DFT results

crystal  system  method  remark  Zn 1s binding energy shift in the initial-state approximation, relative to the Zn mean in the pristine film [eV]  initial-state Zn 1s core-level shift (CLS) from the same atom's binding energy in the pristine structure [eV]
low-density amorphous structure of InGaZnO₄ at 5.53 grams per cubic centimetre  Zn atom (bonded to 4 O; 3.13 Å from the defect) at an O vacancy (charge +2; the missing O was bonded to 2 In and 2 Zn; nearest metals In at 2.0 Å, Zn at 2.5 Å, In at 2.6 Å, Zn at 3.1 Å and Zn at 3.3 Å)  r2SCAN  not checked against measurements; a learned potential made the glass; includes a lasting rearrangement of the glass; without the cell's charged background, about 0.2 eV higher per unit of positive charge; with the core hole its sign may differ  0.33  0.10